Computed values

1. the transition state in the aqueous oxidation of the Ge-Ge bond of GeH2(GeH3)-GeH3 (a cluster model of germanium) by ClO⁻, 3 further explicit waters, etchant at 1 mol/L, one-step oxidation; at this point: 2 Ge-O bonds form, Ge-Ge breaks and O-Cl breaks: B3LYP-D4/C-PCM Ge-Ge bond distance (bond to the leaving group) 2.568 angstrom, abs(ν_imag) 423 cm⁻¹, d(Ge–O) of the forming bond 2.032 angstrom, forming bond–leaving group bond angle 67 °
2. third transition state in the aqueous cleavage of the Ge-Ge bond of GeF3-GeH3 (a cluster model of germanium) by F⁻, 3 further explicit waters, etchant at 1 mol/L, associative path; at this point: Ge-Ge breaks and H transfer: B3LYP-D4/C-PCM Ge-Ge bond distance (bond to the leaving group) 3.685 angstrom, abs(ν_imag) 64 cm⁻¹
3. second intermediate in the aqueous cleavage of the Ge-Ge bond of GeH2(OH)-GeH3 (a cluster model of germanium) by HF, 3 further explicit waters, etchant at 1 mol/L, associative path; at this point: with the bond broken and a new group on the center: B3LYP-D4/C-PCM Ge-Ge bond distance (bond to the leaving group) 5.537 angstrom, length of the new Ge-F bond 1.792 angstrom, angle between the newly bound group and the leaving group at the reaction center 64 °
4. intermediate in the aqueous oxidation of the Ge-Ge bond of GeH(OH)2-GeH3 (a cluster model of germanium) by H2O2, 3 further explicit waters, etchant at 1 mol/L, multistep oxidation; at this point: adduct: B3LYP-D4/C-PCM Ge-Ge bond distance (bond to the leaving group) 2.459 angstrom